SnGe6Se8 (No. 148) | r2SCAN+rVV10 | distance to the convex hull 85 meV/atom | cohesive energy Ec 3.50 eV atom⁻¹ | calculated density 5.07 g/cm3 | DFT+SOC formation energy -0.198 eV atom⁻¹
diamond cubic Si (No. 227), O_{i}-Au_{Si} associate | HSE06 (remark: shallow levels aren't counted) | highest stable charge state 1 e | lowest stable charge state -1 e
trirutile-type Li2GeF6, v_{F}, Wyckoff 4f, x = 0.28, y = 0.28, z = 0 | r2SCAN with HSE06 band edges | ZPL energy for hole capture by the 0 charge state 5.59 eV | Franck-Condon shift dFC for capture of a hole by a center of charge 0 2.66 eV | mean energy of the phonons coupled to hole capture by a centre of charge 0 53 meV | Huang–Rhys factor S (lower bound, hole capture, q = 0) 50.6 | classical energy barrier for hole capture by multiphonon emission at charge 0 0.81 eV | peak photon energy emitted if hole capture by the 0 charge state is radiative 2.93 eV
monoclinic HfO2 (No. 14), Cu_{i}-Zr_{Hf} associate | r2SCAN | pair binding energy for (Zr_{Hf}-Cu_{i})^••• formed from Zr_{Hf}^× + Cu_{i}^••• (positive = bound) 0.08 eV | pair binding energy for (Zr_{Hf}-Cu_{i})^•• formed from Zr_{Hf}^× + Cu_{i}^•• (positive = bound) 0.03 eV | pair binding energy for (Zr_{Hf}-Cu_{i})^• formed from Zr_{Hf}^× + Cu_{i}^• (positive = bound) 0.02 eV | pair binding energy for (Zr_{Hf}-Cu_{i})′ formed from Zr_{Hf}^× + Cu_{i}′ (positive = bound) 0.20 eV
ZrCuSiAs-type MnLaAsO(100) slab, outermost layer MnLaAsO, subsurface MnLaAsO | r2SCAN | E_surf 1.14 J m⁻²
2H-CuScO2 (P63/mmc), Sc on Cu's site | r2SCAN with HSE06 band edges (remark: further charges may be stable) | double acceptor level (2-/-) above Ev 2.82 eV | double acceptor level (2-/-) below Ec 0.85 eV | transition level (4-/2-) above Ev 3.03 eV | transition level (4-/2-) below Ec 0.64 eV
D022 VPt3 (I4/mmm), (101) surface, ending in half a plane of Pt over Pt and Pt and, on the other side, ending in half a plane of Pt over V | r2SCAN | mean surface energy γ 2.48 J m⁻² | tensile surface stress averaged over both faces and all in-plane directions 2.2 N/m
RhFeSr3O7(101) slab (No. 107), outermost layer a half-occupied layer of Sr, subsurface O, Sr and O | r2SCAN | electron work function 3.27 eV
orthorhombic FeYO3(121) slab, outermost layer O, subsurface 2 O, O and O, from the bulk band edges | HSE06 | valence band maximum below the vacuum level 7.13 eV
Rh3LaSi2(010) slab (No. 74), outermost layer a half-occupied layer of LaRh, subsurface Si | r2SCAN | electron work function 2.80 eV
CaSc2O4 (Fd-3m), Sc vacancy, in the growth that favours it most | r2SCAN with HSE06 band edges | formation energy (charge +3, Fermi level at VBM) 4.17 eV | formation energy (charge +1, Fermi level at VBM) 4.98 eV | formation energy (charge 0, Fermi level at VBM) 6.25 eV | formation energy (charge -1, Fermi level at VBM) 7.50 eV | formation energy (charge -2, Fermi level at VBM) 8.51 eV | formation energy (charge -3, Fermi level at VBM) 10.41 eV
Zn2PtBa2(001) slab (No. 12), outermost layer Ba, subsurface Zn | r2SCAN | mean tensile surface stress (τ11 + τ22)/2 -0.1 N/m